Simulation summary

Sc3Hf4TaN8 (R-3m)
functional: r2SCAN
imaginary part of the dielectric constant due to interband transitions at 3 eV: 1.4
imaginary part of the dielectric constant due to interband transitions at 5 eV: 3.6

Ca2MgScSe4 (P2/m)
functional: r2SCAN
imaginary part of the dielectric constant due to interband transitions at 3 eV: 0.20
imaginary part of the dielectric constant due to interband transitions at 5 eV: 7.0